Mg2Ag2In (space group P4/mbm, tetragonal) by MS-B86bl (remark: doubtful) => density of states within about 0.4 eV of the Fermi level 0.261 states/eV per atom
tin disulfide (space group R-3m, rhombohedral), iron substitutional on tin (site 1 of 2), 1 in 12 by r2SCAN+rVV10 => net spin moment of the cell 2 μB, largest spin moment on one atom 2.284 μB
Sr2SbNO3 (space group Cmcm, orthorhombic) by hybrid DFT (HSE06) => theoretical band gap 1.96 eV
Sb4STe5, sheet by DFT (PBEsol) (remark: doubtful) => ionization potential 4.90 eV
Hf4SnS3Se7 (space group P3m1, trigonal), phosphorus substitutional on selenium (site 1 of 7), 4.76% P by r2SCAN+D3(BJ) => theoretical gap between filled and empty levels 0.000 eV, theoretical widest gap near the Fermi level 0.210 eV
NpRu2Si2 (space group I4/mmm), (100) surface, 4.1 Å film by DFT (LDA) => net moment 0.68 μB per atom
In7AlP6As2 (space group R3m), neutral Al-on-In antisite (site 7 of 7), 48-atom cell, from the pure elements by vdW-DF3-opt2 (remark: doubtful: it includes the strain energy of another functional's geometry) => defect formation energy -0.81 eV
Sc5Co2Au (space group Fmmm, orthorhombic), lithium substitutional on gold, 1 in 4 by DFT (r2SCAN) => lattice constant a 9.923 Å, lattice constant b 9.950 Å, lattice constant c 12.28 Å, mean distance from the doped site to its 10 nearest neighbours 3.056 Å, change in volume per atom 0.180 %
La2Si2O7 (space group C2/m), F substituting for O (site 1 of 3), 1 in 21 by WC (remark: doubtful: the run may have ended in a false, metastable or unconverged electronic or spin state) => theoretical widest gap near the Fermi level 4.335 eV, theoretical gap between filled and empty levels 0.000 eV
Sc3GeN2 (space group P63/mmc, hexagonal) by r2SCAN+SOC => density of states within about 0.4 eV of the Fermi level 0.218 states/eV per atom
HfTe4 (space group P4/mcc), (110) surface, 9.2 Å film by WC (remark: doubtful: the gap is so narrow that the bands may be crossed or inverted) => theoretical smallest direct gap 0.050 eV
FeNiTi2O6 (space group R3, rhombohedral) by DFT (r2SCAN) => largest spin moment on one atom 3.704 μB, energy of mixing from NiTiO3 and FeTiO3 in the R-3 structure 7.495 meV/atom
Ba6AlGa3Ge2Si2 (space group P1, triclinic) by DFT (r2SCAN) => volume 31.1 Å³ per atom
HfTiSiGe (space group P21/m) by DFT (r2SCAN) => lattice constant a 5.179 Å, lattice constant b 3.694 Å, lattice constant c 7.338 Å, density 8.257 g/cm³, mean distance to the nearest neighbour 2.565 Å, β of the conventional cell 110.4 °
BaSn2Ge2 (space group I4/mmm, tetragonal), strontium substitutional on barium, 1 in 5 by hybrid DFT (HSE06) => substitution energy 0.55 eV
ZrPdSn (space group P63/mmc, hexagonal) by DFT (PBEsol) => density of states within about 0.2 eV of the Fermi level 0.659 states/eV per atom, shear modulus (Hill average) 57.85 GPa, Young's modulus (Hill average) 152.5 GPa, elastic constant C11 247.5 GPa, elastic constant C12 121.0 GPa, elastic constant C13 90.20 GPa